Calculated properties

In the lab, the (111) surface of Cu (Fm-3m) shows a work function of 4.94 eV (fcc, single crystal, (111) face, photoemission). the (111) copper surface [Fm-3m, #225] (10.3 Å thin film) was studied in DFT-PBE, where its work function equals 4.9 eV. A Sb atom occupying a Ge lattice site in Si2CGe [P3m1, #156] (1/9 substitution) was studied in DFT-PBEsol, where its density of states within about 0.4 eV of the Fermi level equals 0.265 states/eV per atom. Experiment gives Ge (Fd-3m) a longitudinal speed of sound of 5.5 km/s (single crystal), a transverse speed of sound of 3.2 km/s (cubic) and a Debye temperature of 370 K (diamond, 0 K). diamond-cubic germanium [Fd-3m, #227] was studied in DFT (LDA), where its longitudinal speed of sound in a polycrystal equals 4.998 km/s, its transverse speed of sound in a polycrystal equals 2.994 km/s and its elastic Debye temperature equals 347.8 K. The (001) surface of rock-salt YBi [Fm-3m] (12.5 Å film) was studied in WC (remark: doubtful: it includes the strain energy of another functional's geometry), where its surface energy equals 0.6 J/m2. Within PET-OMat-S (machine-learned potential), the (010) iron diarsenide surface [Pnnm, #58] (18.0 Å thin film) is found to have a surface energy of 1.1 J/m2. Al4CuRh [I422, #97] was studied in DFT-PBE, where its lattice constant a equals 6.037 Å and its lattice constant c equals 5.036 Å. Within DFT-PBEsol, the (11-20) ordered HgS0.2Se0.4Te0.4 surface [R3m, #160] (4.4 Å thin film) is found to have a surface energy of 0.1 J/m2. A neutral Ge vacancy in tungsten digermanide [I4/mmm, #139] (27-atom host supercell, Ge-rich regime) was studied in DFT-PBEsol, where its formation energy equals 1.6 eV.